First-principles data

Calculations on holes in NdSeF in P4/nmm with r2SCAN + SOC yield a Seebeck coefficient at 600 K (doping 1e+18 per cm³) of 556 μV/K, a Seebeck coefficient at 600 K (doping 1e+19 per cm³) of 360 μV/K, a Seebeck coefficient at 600 K (doping 1e+20 per cm³) of 174 μV/K and a Seebeck coefficient at 600 K (doping 1e+21 per cm³) of 65 μV/K.